Simulation summary

Au (gold), Ir_Au center by DFT (r2SCAN) (remark: the same calculation in PBEsol missed its lab check) => V_rel -3.6 Å³, dE_f/dε for biaxial strain in the (111) plane, tension positive 19 meV/%, formation energy change per unit tensile strain under [100] uniaxial stress 2 meV/%
α-cristobalite SiO2(101) at a single-silanol coverage of 4.9 groups/nm², etch step (*O)2Si(OH)2 + H2O(g) + NH3(g) → (*O)Si(OH)3 + *OH + NH3(g) (H2O breaking the Si-O back bond, with NH3 as the proton's relay; once the site has reacted with 1 H2O), computational cell spanning 1.63 nm² in the surface plane by r²SCAN+rVV10 => energy of the highest occupied state of the initial slab, referenced to vacuum -8.41 eV, position of the slab's lowest empty level prior to reaction, with the vacuum level set to zero -1.82 eV, slab HOMO energy vs. vacuum after reaction, with any gas-phase product removed -7.68 eV, lowest unoccupied energy level of the slab relative to vacuum after the reaction step and removal of any gaseous product -1.50 eV
amorphous HfO2 surface bearing 6.7 OH groups per nm², reaction GeH4 → GeH3* + H* (with the H going to the surface's O), 1.19 nm² supercell, gas pressure 10 Pa by transition-state theory on r²SCAN+rVV10 (remark: this method missed its lab check on sticking probabilities; a by-product's leaving isn't counted; one patch of a glass that a learned potential made; other bonds change too; the product can fall back, so it assumes a further step that takes 1 s; with estimated vibrations) => log10(r_net / s⁻¹) per site at 150 °C, competing reactions neglected -18.2, log10(r_net / s⁻¹) per site at 250 °C, competing reactions neglected -17.3, log10(r_net / s⁻¹) per site at 350 °C, competing reactions neglected -16.7, log10(r_net / s⁻¹) per site at 450 °C, competing reactions neglected -16.2
orthorhombic LiSr2Ge3 (lithium strontium germanide) (Fmmm), r²SCAN geometry, a < b < c setting by DFT (r2SCAN) => average Fermi velocity 3.33 ×10⁵ m/s
the second transition state in the aqueous cleavage of the Si-N bond of Si(CH3)(OH)2-NHSiH3 (a cluster model of SiCN) by OH⁻, 3 further explicit waters, etchant at 1 mol/L, associative path; at this point: Si-N breaks and H transfer by ωB97M-V/SMD//B3LYP-D4 => Wiberg bond index of the Si–N bond to the leaving group 0.46, IAO atomic charge at the Si centre 1.74 e, charge of the departing N atom in the intrinsic atomic orbital basis -1.06 e
coincidence interface of Mo(110) with Al-terminated α-Al2O3(0001), surface cell ratio 11:4, misorientation 7.1°, ε1 = 2.4% and ε2 = -3.9% in Al2O3 by DFT-PBEsol (remark: the same calculation in r2SCAN missed its lab check; an idealized interface; the partner is strained, as a thick film wouldn't be) => Wad 1.62 J/m2, ideal work of separation, with no transfer of interfacial atoms between the faces 2.32 J/m2
gaseous CH2Ph, name: benzyl radical by CCSD(T)//ωB97X-D3(BJ) => IE_ad 7.20 eV, adiabatic electron affinity EA_ad 0.91 eV
amorphous 2:2:1 indium-gallium-zinc oxide, O atom (bonded to 2 In and 2 Ga at 1.82 to 2.59 Å), sample 8, generated by quenching, no defect introduced by LAK on r²SCAN geometries (remark: such values missed their lab check; a learned potential made the glass) => ¹⁷O quadrupole coupling constant (C_Q) 3.14 MHz
the reaction Rh(CH2CHCHCH2)Cp(g) + 25/2 H2(g) → Rh(s) + 9 CH4(g) by CCSD(T) with measured sublimation enthalpies => enthalpy change of the reaction at 298 K -9.66 eV
HfSi2 (Cmcm), 0.2 at.% excess Hf by r²SCAN + transition-state theory with r²SCAN vibrations (remark: this method missed its lab check on diffusion in compounds; a lower path may exist) => Arrhenius activation energy of the b-axis net-transport diffusion coefficient (not the tracer one) of Si at 300 °C 1.78 eV, log₁₀(Db / cm² s⁻¹) for net Si transport at 100 °C (non-tracer) -26.9, log₁₀(Db / cm² s⁻¹) for net Si transport at 300 °C (non-tracer) -18.6, log₁₀(Db / cm² s⁻¹) for net Si transport at 400 °C (non-tracer) -16.3, D0,b(Si), net-transport diffusion coefficient, not tracer 0.001 cm²/s, ΔV* for Si diffusion ∥ b (net transport, not tracer) 0.27 atomic volumes
F solute at the bcc Mo Σ3 (110) twist boundary, interstitial, 1.19 solute atoms/nm² by PBEsol + Landauer transport (remark: the same calculation in r2SCAN missed its lab check on pure metals' clean boundaries; may not be converged) => ΔRA relative to the clean boundary 0.118 fΩ m², AR 0.859 fΩ m², mean electron reflection probability 50.7 %, specific Landauer conductance (per unit area) 0.5899 ×10¹⁵ S/m²
the aqueous cleavage of the Ga-As bond of Ga(OH)2(H2O)-AsH2 (a cluster model of GaAs) by OH⁻, 6 further explicit waters, etchant at 1 mol/L, hydrolysis by PBE0-D3(BJ)/SMD//B3LYP-D4 (remark: this method missed its lab check; rough, as its top isn't a saddle; the metal has fewer neighbors than in many solids, so may react far more easily than its film; the metal may hold too few waters; ωB97M-V's barriers on metals are below measured ones) => ΔG‡(25 °C, largest rise from reactants or any earlier minimum) 74.9 kJ mol⁻¹, log₁₀(k_TST/s⁻¹) per bond (25 °C, [etchant] = 1 M) -0.3
cubic yttrium(III) oxide (Ia-3), Vac_Y center, charge +2, spin 3/2, on the Y site with 6 O at a mean 2.28 Å, about C2 symmetry, nucleus: Y with 6 O at 2.20 to 2.40 Å, 2.4 Å from the atom with the most spin, mean of 2 alike by hybrid DFT (HSE06) (remark: the state is in doubt; the ground state is unsure; the isotropic part lacks core polarization) => smallest-magnitude principal component of A(⁸⁹Y) 0.76 MHz, ⁸⁹Y hyperfine A-tensor eigenvalue of second-largest magnitude 1.38 MHz, ⁸⁹Y principal hyperfine coupling constant (largest in magnitude) 1.42 MHz
Mo-doped β-Ga2O3 (C2/m, 8.33% of Ga sites substituted, 3.2×10²¹ cm⁻³), periodically repeated neutral dopants, site with 6 O neighbors, r2SCAN lattice constants of the pristine host, no SOC by LAK on r²SCAN geometries (remark: not checked against measurements) => calculated mean energy of the majority-spin Mo d level in the gap (above the valence band edge) 2.52 eV, calculated bottom of the majority-spin Mo d level in the gap (above the valence band edge) 2.14 eV, calculated top of the majority-spin Mo d level in the gap (above the valence band edge) 2.74 eV, filling of the majority-spin Mo d level in the gap 100 %, share on Mo of the majority-spin Mo d level in the gap 80 %
a 3-atom Pt cluster on bare GaAs(110), lowest form found, including any reaction with the surface by DFT-PBEsol (remark: the same calculation in r2SCAN+rVV10 missed its lab check; it reacts with the surface, and a lower structure may well be missing; the program warned about an electronic state) => per-atom atomisation energy of the adsorbed cluster into gas-phase atoms, leaving the clean slab 6.19 eV
SiMe3(OMe) adsorbed on TiN(111), with a full layer of O in the places of the next N, coverage 1.08 × 10¹⁴ cm⁻², molecular state by r²SCAN+rVV10 (remark: not checked against measurements; an idealized termination; a bond of the surface opens) => adsorbate binding energy Eb (more negative = stronger binding) -0.86 eV
amorphous 1:1:2 indium-gallium-zinc oxide, O atom (bonded to 2 In and 2 Zn at 1.93 to 2.17 Å), sample 6, generated by quenching, no defect introduced by r²SCAN with semicore states (remark: such values missed their lab check; a learned potential made the glass) => ¹⁷O quadrupole coupling constant (C_Q) -1.08 MHz
one Li atom adsorbed on 6% biaxially tensile-strained free-standing monolayer h-BN with a single B vacancy by rev-vdW-DF2 on r²SCAN+rVV10 geometries (remark: not checked against measurements; leaving the opening costs more) => barrier to cross the sheet from its landing position 0.61 eV
TiO2 in the rutile structure with Si occupying 1 of the Ti sites in 8 formula units, stress-free, space group C2/m, the ideal rutile cell's axes a ≤ b, single domain at 0 K and fixed strain by r²SCAN+rVV10 with PBEsol's Born charges and ε∞ (remark: this method missed its lab check; undoped rutile TiO2 comes out much too soft) => dielectric constant along c between fields of ±1 MV/cm 115, polarization change ΔP along c under an applied field of 1 MV/cm 10.09 μC/cm², dielectric energy density at an applied field of 1 MV/cm in the c direction 4.96 J/cm³
Fe_Ga+H near the a-SiO2/a-InGaZnO4 interface (model 2), 4.1 Å into the a-InGaZnO4 from interface 1 by hybrid DFT (HSE06) (remark: one site in one model; an unsure charge correction; not checked against measurements) => EB, positive when bound, relative to interstitial H 5.0 Å deep in amorphous InGaZnO4, EF = E_VBM of amorphous InGaZnO4 0.50 eV
an isolated pair of neutral Y and Rh atoms, lowest electronic state found, head-on collision, by centre-of-mass energy by scalar-relativistic PBE0 (remark: not checked against measurements) => minimum interatomic separation R_min in a collision at 1 eV 1.658 angstrom, minimum interatomic separation R_min in a collision at 3 eV 1.611 angstrom, minimum interatomic separation R_min in a collision at 10 eV 1.501 angstrom, minimum interatomic separation R_min in a collision at 30 eV 1.340 angstrom, minimum interatomic separation R_min in a collision at 100 eV 1.117 angstrom, minimum interatomic separation R_min in a collision at 300 eV 0.904 angstrom
isolated Ta atom on free-standing monolayer h-BN with a tetravacancy (one N and its 3 neighbours removed) whose 6 rim sites are occupied by O, adsorption geometry, 68-atom sheet under periodic boundary conditions by r²SCAN+rVV10 => highest occupied molecular orbital (HOMO) energy with respect to the vacuum on the atom's side of the sheet -3.74 eV, ε_LUMO relative to E_vac on the atom's side -2.38 eV
tetragonal WSi2 (tungsten silicide) (I4/mmm), substrate-free layer, 0.68 nm thick, parallel to the (110) plane, 3 atomic layers thick, top surface covered by an ordered oxygen overlayer at 5.6 atoms nm⁻², T = 300 K, current ∥ [1-10] by PBEsol + non-self-consistent spin-orbit coupling on rescaled r²SCAN geometries (remark: not checked against measurements) => ballistic electrical conductance per unit width with a rigid -0.2 eV shift of the Fermi level 5.53 G₀/nm, ballistic electrical conductance per unit width with a rigid -0.1 eV shift of the Fermi level 6.22 G₀/nm, ballistic electrical conductance per unit width with a rigid +0.1 eV shift of the Fermi level 4.33 G₀/nm, ballistic electrical conductance per unit width with a rigid +0.2 eV shift of the Fermi level 3.47 G₀/nm
free-standing monolayer 1H-MoS2 with a 21.8°, S-S-bonded 5-7 tilt boundary and one adsorbed Zn atom by HSE06+rVV10 on r²SCAN+rVV10 geometries (remark: not checked against measurements; the saddle is unconfirmed; a trap on the path costs more to leave) => barrier to cross the sheet from its landing position 0.12 eV
freestanding ZrO2 membrane with (001) faces and 6 cation layers, derived from the tetragonal P42/nmc polymorph, indexing cell: 3.6 × 3.6 × 5.2 Å, surface substitution: O → 2 F, count on each face: 1 per 26 Å² cell by r²SCAN on r²SCAN+rVV10 geometries (remark: not checked against measurements; the film left that phase as it relaxed, and what it became depends on the search) => slab excess energy over the bulk crystal and isolated HF and H2O at 0 K, divided by the combined area of both faces -0.237 J/m2, total energy referenced to the monoclinic (P21/c) bulk crystal and isolated HF and H2O at T = 0 K 16.1 meV per cation, ΔE per O → 2 F exchange vs. the bare slab (HF in, H2O out, negative if favorable) -2.616 eV, unsigned vacuum potential jump ΔV_vac between opposite faces 0.00 eV
amorphous Ta2O5 surface bearing 4.7 OH groups per nm², Hf(NO3)4 adsorbed, cell footprint 1.27 nm² by transition-state theory on HSE06-D3(BJ)//r²SCAN+rVV10 (remark: not checked against measurements; one patch of a glass that a learned potential made; the slab has a lower form) => Arrhenius activation energy for molecular desorption (250 °C) 2.37 eV, common logarithm of k_des in s⁻¹ for the molecularly adsorbed species leaving intact at 150 °C -7.8, common logarithm of k_des in s⁻¹ for the molecularly adsorbed species leaving intact at 250 °C -2.4, common logarithm of k_des in s⁻¹ for the molecularly adsorbed species leaving intact at 350 °C 1.3, common logarithm of k_des in s⁻¹ for the molecularly adsorbed species leaving intact at 450 °C 3.9
bimolecular gas-phase addition step CH3OH + MoO2Cl2 → MoO(CH3O)(OH)Cl2 by ωB97M-V//ωB97X-D3(BJ) => Eckart tunneling correction factor for the highest transition state at 100 °C 4, Eckart tunneling correction factor for the highest transition state at 200 °C 2.2, Eckart tunneling correction factor for the highest transition state at 300 °C 1.7, Eckart tunneling correction factor for the highest transition state at 400 °C 1.5
Ta(110) with one top-layer Ta atom replaced by Mo by r²SCAN+rVV10 on rescaled rev-vdW-DF2 geometries (remark: the same calculation in rev-vdW-DF2 missed its lab check on pure metals) => ΔE_sub (Mo from Mo(s), Ta to Ta(s)) -0.18 eV, segregation energy E_seg with respect to the same type of site at a depth of 4.6 Å (negative if this site is favoured) 0.22 eV
a-InGaZnO4 model prepared by cooling at 3 K/ps, O atom (bonded to 2 In and 2 Zn; to 2 In and 1 Zn without the defect; 2.46 Å from the defect) at interstitial H (charge -1; as H on metal; nearest metals Zn at 1.8 Å, In at 1.9 Å, Zn at 2.5 Å, In at 3.4 Å and Zn at 3.5 Å) by LAK on r²SCAN geometries (remark: such values missed their lab check; a learned potential made the glass; usually not the lowest form at this charge; includes a lasting rearrangement of the glass) => ¹⁷O quadrupole coupling constant (C_Q) -1.94 MHz
OsSi (Pm-3m), jump of one host Os atom into a neighboring Os vacancy, 2.94 Å jump with fractional vector 1, 0, 0 by RPBE (remark: not checked against measurements) => saddle-point energy relative to the initial state 4.14 eV
the reaction CH3CH2I* → CH2CH2I* + H* on Ir(111) by optB88-vdW//rev-vdW-DF2 (remark: the same calculation in rev-vdW-DF2 missed its lab check; further bonds break past the saddle) => reaction barrier measured from the adsorbed reactant 0.24 eV, apparent activation energy relative to the gas-phase reactant -0.90 eV
AlN(0001) with three NH2 and one NH3 per four outermost Al atoms, one on each, Xe atom (no bond to the surface) of reacted XeF2 (split into Xe (with no bond to the surface), F (with no bond to the surface) and F (on Al)), 1.00 nm⁻² coverage by HSE06 ΔSCF on r²SCAN+rVV10 geometries (remark: its lab check passed, but had no case like this; the slab has an unscreened polarization field; the slab's own field lowers the top's lines by roughly 0.55 eV against the substrate's; other products may be lower) => Xe 3d5/2 XPS binding energy referred to the vacuum level of the surface before adsorption and calibrated to a single measured peak 674.61 eV